DFT-PBEsol predicts that C_Ga⁰ in hexagonal titanium gallium carbide Ti₆Ga₂C [P-62m] (27-atom cell, from the pure elements) has an energy of formation of 1.30 eV.
DFT-PBEsol gives FePtCu [Imm2] (remark: without LO-TO splitting) a highest Γ-point phonon frequency of 241 cm^-1.
DFT-PBEsol predicts that Nᵢ⁰ in tetragonal V-Pt-Pd compound VPt₂Pd [P4/mmm] (32-atom cell) has a density of states within about 0.4 eV of the Fermi energy of 1.012 states/eV per atom, a DOS spin polarization near EF of 50.16 %, a total spin moment ms of the cell of 8.549 μ_B and a largest local magnetic moment (spin contribution) of 1.157 μ_B.
rVV10 gives Br substituting for I (site 2 of 3) in ZrI2Cl [Amm2] (1 in 16) a density of states within about 0.4 eV of the Fermi energy of 0.620 states/eV per atom.
BEEF-vdW predicts that the (100) surface of MgPt5Pd2 [I4/mmm] (9.7 Å film) (remark: doubtful: it includes the strain energy of another functional's geometry) has a specific surface energy of 1.75 J m-2.
DFT-PBEsol gives monoclinic cesium aluminum telluride CsAlTe₂ [C2/c] an enthalpy of formation of -0.81 eV atom⁻¹.
DFT-r2SCAN gives monoclinic indium gallium phosphide In₅GaP₆ [C2] an enthalpy of formation of -0.39 eV atom⁻¹.
DFT-HSE06 predicts that the (0001) face of hexagonal Mg-Ga compound Mg₂Ga [P6₃/mmc] (7.2 Å film) (remark: doubtful: it includes the strain energy of another functional's geometry) has a specific surface energy of 0.61 J m-2.